Simulation summary

- ZrS2, sheet, +2% uniaxial strain along a shortest lattice vector: r²SCAN+rVV10 E_vac − E_CBM 5.22 eV
- HfSSe, 2D sheet: rev-vdW-DF2 E_vac − E_CBM 5.17 eV